Calculated properties

K₁₈Ni₁₀Sn₁₁O₄₀ (P1) / r²SCAN+U (remark: the magnetic order is undecided) / magnetic moment per atom 0.05 μB per atom
MnP-type MoAs (Pnma) / r²SCAN+rVV10 / magnetic moment per atom 0.00 μB per atom
Pt₃Sn (I4/mmm) / DFT (r2SCAN) / magnetic moment per atom 0.00 μB per atom
HgI2-type ZnCl₂ / DFT (r2SCAN) / magnetic moment per atom 0.00 μB per atom